Calculated properties

With AM05, we obtain for Nb substituting for Ta (Nb$_{Ta}$) in Fe$_{4}$TaSc (F$\bar{4}$3m, No. 216) (1 in 4) (remark: doubtful: it includes the strain energy of another functional's geometry) a ΔE$_{sub}$ of 0.1 eV.
With AM05, we obtain for a neutral Sr interstitial (Sr$_{i}$) in PbSrTeO$_{6}$ (P312, No. 149) (27-atom cell, from the pure elements) (remark: doubtful: it includes the strain energy of another functional's geometry) a formation energy E$_{f}$ of -2.9 eV.
With MACE-MPA-0 (machine-learned potential), we obtain for a (110)-oriented surface of AlAu$_{2}$Ti (Fm$\bar{3}$m, No. 225) (4.5 Å film) a surface energy σ of 1.0 J/m².
Calculations on a (100)-oriented surface of AgZrHf (P4/nmm, No. 129) (6.2 Å film) with HSE12 yield an electronic DOS in a window of about ±0.2 eV centered on the Fermi energy of 0.568 states/eV per atom.
With DFT-PBEsol, we obtain for a (100) film of Zr2PdH2 (about 8 Å thick) a unit-cell edge length a of 3.161 Å, a b lattice parameter of 12.55 Å and a vertical distance between the top and bottom atoms of 6.586 Å.
With MS1, we obtain for a neutral Ru vacancy defect (Vac$_{Ru}$) in AgRuCa$_{2}$O$_{6}$ (R3, No. 146) (40-atom cell) a M$_{tot}$ per cell of 2 μ_B and a largest local magnetic moment (spin contribution) of 0.580 μ_B.
Calculations on the (010) surface of SrMgZn2F8 (Cmmm) (10.6 Å film) with DFT-HSE06 yield a surface energy σ of 0.4 J/m².
Calculations on a (100)-oriented surface of TaFePb$_{2}$O$_{6}$ (I4/m, No. 87) (5.6 Å film) with DFT-r2SCAN (remark: not the ground state) yield a computed band gap of 1.6 eV.
Calculations on a (100)-oriented surface of Cu$_{3}$Ag$_{2}$ (P4/mmm, No. 123) (6.9 Å film) with DFT-r2SCAN yield a computed band gap of 0.0 eV.
Calculations on NiZn6 (Cmcm) with DFT-HSE06 yield an electronic DOS in a window of about ±0.4 eV centered on the Fermi energy of 0.209 states/eV per atom.
Calculations on Ga$_{2}$Au$_{8}$Sb (C2/m, No. 12) with DFT-r2SCAN (remark: doubtful: the k-mesh, or the interpolation on it, may be too coarse) yield an electronic DOS in a window of about ±0.4 eV centered on the Fermi energy of 0.297 states/eV per atom.
With DFT-r2SCAN, we obtain for Cr substituting for Mo (Cr$_{Mo}$) (site 4 of 5) in ordered W$_{0.375}$Mo$_{0.625}$ (Pmm2, No. 25) (10% Cr) an electronic DOS in a window of about ±0.4 eV centered on the Fermi energy of 0.509 states/eV per atom.